DFT results

According to r²SCAN, ZrCu4Ag intermetallic (space group F-43m) has a plasma frequency of 4.11 eV, a rms Fermi velocity of 3.79 ×10⁵ m/s and a resistivity times mean free path of 11.6 ×10⁻¹⁶ Ω m².
At the r²SCAN level, Pd7SbP2 (space group I4/mmm) shows a plasma frequency of 4.38 eV, a rms Fermi velocity of 4.97 ×10⁵ m/s, a resistivity times mean free path of 13.6 ×10⁻¹⁶ Ω m², a lowest plasma frequency of 2.20 eV, a highest plasma frequency of 5.13 eV and a resistivity times mean free path along best axis of 9.84 ×10⁻¹⁶ Ω m².